First-principles data

* initially bare Cu(110), after adsorbing 2.8 H per nm², reaction H(g) → H(surface), 0.72 nm² cell: r²SCAN+rVV10 (remark: this method missed its lab check) average reaction energy from zero to this coverage -2.64 eV
* H adsorbed on clean Si(111)-2×2 (adatom and rest-atom structure), 2.6 atoms/nm², reaction 1/2 H2(g) → H(surface), 1.53 nm² cell: HSE06//r²SCAN+rVV10 (remark: r2SCAN+rVV10 missed its lab check on metals; a rebuilt layer, which a real surface needn't reach) average reaction energy from zero to this coverage -1.12 eV, mean energy change of the reaction on going from 1.3 nm⁻² to this coverage -1.25 eV
* initially bare Al(110), after adsorbing 8.9 Br per nm², reaction HBr(g) → Br(surface) + 1/2 H2(g), 0.90 nm² cell: RPBE//r²SCAN+rVV10 (remark: r2SCAN+rVV10 missed its lab check; a rebuilt layer, which a real surface needn't reach) average reaction energy from zero to this coverage -1.11 eV
* AlN(0001) with a mixed termination of 75% Al–NH₂ and 25% Al–NH₃, after Cl replaces 9.0 × 10¹⁴ NH₂ per cm², reaction NH2(surface) + 1/2 Cl2(g) → Cl(surface) + 1/2 N2(g) + H2(g), 1.00 nm² cell: RPBE//r²SCAN+rVV10 (remark: not checked against measurements; the polar slab has an unscreened field) average reaction energy from zero to this coverage -0.75 eV
* OH-covered m-HfO₂(1̄11) with 2.3 nm⁻² on-top and 2.3 nm⁻² bridge-bonded OH, after one-for-one F-for-OH exchange of 3.1 OH nm⁻², reaction OH(surface) + 1/2 F2(g) → F(surface) + 1/2 O2(g) + 1/2 H2(g), 1.31 nm² cell: rev-vdW-DF2//r²SCAN+rVV10 (remark: not checked against measurements) average reaction energy from zero to this coverage -0.72 eV
* SiO₂(0001) (α-quartz, 9.7 geminal silanols per nm² as prepared) after adsorption of HF to a coverage of 5.6 per nm², reaction HF(g) → HF(surface, split or whole), 1.44 nm² cell: r²SCAN+rVV10 (remark: not checked against measurements) average reaction energy from zero to this coverage -0.75 eV, mean energy change of the reaction on going from 4.2 nm⁻² to this coverage -0.67 eV
* β-Si₃N₄(101̄0) (bare starting surface) after loss of 4.5 N/nm² and uptake of 3 Cl per N lost, reaction N(surface) + 3 HCl(g) → 3 Cl(surface) + NH3(g), 1.32 nm² cell: (RPA+rSE)@PBEsol//r²SCAN+rVV10 (remark: not checked against measurements; a rebuilt layer, which a real surface needn't reach) average reaction energy from zero to this coverage -3.84 eV
* hydroxylated bixbyite In₂O₃(111) [3.4 bridging OH nm⁻², 2.3 OH nm⁻² → Cl], reaction OH(surface) + 1/2 Cl2(g) → Cl(surface) + 1/2 O2(g) + 1/2 H2(g), 1.78 nm² cell: rev-vdW-DF2//r²SCAN+rVV10 (remark: not checked against measurements) average reaction energy from zero to this coverage 0.74 eV
* rearranged OH-terminated amorphous Al₂O₃ with 1.8 OH/nm² replaced by Cl, reaction OH(surface) + HCl(g) → Cl(surface) + H2O(g), 1.11 nm² cell: HSE06//r²SCAN+rVV10 (remark: not checked against measurements; a rebuilt layer, which a real surface needn't reach; one patch of a glass that a learned potential made) average reaction energy from zero to this coverage -0.34 eV, mean energy change of the reaction on going from 0.9 nm⁻² to this coverage -0.29 eV